At the r²SCAN+rVV10 level, CsAg2ZrCl8 (space group P-1, No. 2) shows a silver 4d density of states at the Fermi energy per eV per silver atom of 0.52, a zirconium 4d density of states at the Fermi energy per eV per zirconium atom of 0.023 and a chlorine 3p density of states at the Fermi energy per eV per chlorine atom of 0.24.

According to r²SCAN+rVV10, RbSbH2Br8 (space group P-1) has a H–Br nearest-neighbor distance of 1.45 Å, a Sb–Br nearest-neighbor distance of 2.57 Å and a Rb–Br nearest-neighbor distance of 3.38 Å.

At the r2SCAN level, Pd6BiSe2 (space group I4mm, No. 107) shows an interband imaginary permittivity ε″ at 3 eV of 7.8 and an interband imaginary permittivity ε″ at 5 eV of 5.3.

At the r2SCAN level, PrAgPb (space group P63mc, No. 186) shows a volume-normalized absorption cross section of a small nanosphere in water (400–700 nm) of 12 μm²/μm³ and a volume-normalized absorption cross section of a small nanosphere in water (700–1350 nm) of 2.9 μm²/μm³.